DFT results

## TiCl4 adsorbed on fluorinated α-Al2O3(0001), with 5.1 terminal F and 5.1 bridging F per nm², coverage 0.73 per nm², intact
r2SCAN+rVV10 results
q_ads (Bader, net): 0.01 e
vacuum energy level shift on adsorption: -0.78 eV

## indium gallium zinc oxide (ZnInGaO4) [R3m, #160], Sb atom occupying a Ga lattice site, orientationally averaged, ordered configuration, 1×10²⁰ cm⁻³ defects in the +2 charge state, without scattering by free carriers
HSE06 (partly with r2SCAN force constants) + T-matrix and Boltzmann transport results
remark: the same calculation in r2SCAN missed its lab check on dopants that give free carriers; the defect's scattering is probably a little low; the real, disordered material conducts heat much less well
lattice contribution to the thermal conductivity at 200 K: 37.2 W/(m·K)
lattice contribution to the thermal conductivity at 400 K: 16.2 W/(m·K)
lattice contribution to the thermal conductivity at 600 K: 10.4 W/(m·K)

## LaAlO3 in its perovskite form, stress-free, space group Imma, pseudocubic axes a ≤ b ≤ c
LDA results
remark: not checked against measurements
average bond angle at the anions bridging octahedra: 169.4 deg
largest deviation of α, β or γ from 90°: 0.2 deg

## NiB [Cmcm]
TASK results
remark: not checked against measurements
ballistic-limit conductance per cross-sectional area, current crossing the (111) plane: 0.692 ×10¹⁵ S/m²
direction-averaged specific Sharvin conductance: 0.708 ×10¹⁵ S/m²

## β-Si3N4(0001) with 6.0 OH and 6.0 NH per nm², reaction O-[C3H9Si]* + MoCl5 → O-MoCl4* + [C3H9Si]Cl at a full inhibitor layer of (dimethylamino)trimethylsilane (bound by SiMe3(NMe2) + H* → SiC3H9* + C2H7N; 2.0 per nm²), less one molecule per cell,, 1.50 nm² cell
HSE06-D3(BJ)//r2SCAN+rVV10 results
remark: not checked against measurements; the slab has a lower form
ΔE, separated reactants → adsorbed products: -0.51 eV
E(separated products) − E(separated reactants): 0.03 eV

## the gas-phase ligand exchange HfI4 + AlH3 → HfHI3 + AlH2I
CCSD(T)//ωB97X-D3(BJ) results
remark: not checked against measurements
molar reaction enthalpy Δ_rH at T = 298 K: 43.8 kJ/mol

## an O vacancy near the interface of amorphous HfO2 on monolayer WS2, 1.1 Å into the amorphous HfO2 from interface 1, at a site bonded to 2 Hf
r2SCAN+rVV10 results
remark: one site in one model; shallow levels aren't counted; the defect moves or rebonds away from this site; a lower structure may be missing
charge state of lowest formation energy for E_F from E_v to E_c of monolayer WS2: 2 e

## P-doped (20-21)[1-210] symmetric tilt GB in hcp Ru, area per solute atom of 0.72 nm²
RPBE results
remark: only its sign in r2SCAN was checked against measurements
Rice-Wang embrittlement energy per solute atom, signed negative for embrittlers and positive for cohesion enhancers, solute not redistributed after cleavage: -1.07 eV

## amorphous mixed oxide of indium, gallium and zinc in the atomic proportions 3:1:1, O atom (bonded to 4 In at 2.02 to 2.54 Å), sample 3, generated by quenching, no defect introduced
HSE06 on r2SCAN geometries results
remark: such values missed their lab check; a learned potential made the glass
C_Q(¹⁷O): 4.00 MHz

## gaseous ReO, name: rhenium monoxide
PBE0-D3(BJ)//ωB97X-D3(BJ) results
remark: a ground state's spin is unsure; lacks the spin-orbit correction
E(sextet) − E(quartet): -0.09 eV

## the gas-phase dissociation GeCl(OEt) → GeCl + OEt
r2SCAN-D4//ωB97X-D3(BJ) results
remark: not checked against measurements; a structure keeps a stray imaginary mode
0 K bond dissociation energy: 3.75 eV

## gas-phase dissociation MoO(NMe2)⁺ → Mo(NMe2)⁺ + O
ωB97M-V//ωB97X-D3(BJ) results
remark: not checked against measurements
reaction energy for dissociation at 0 K: 5.58 eV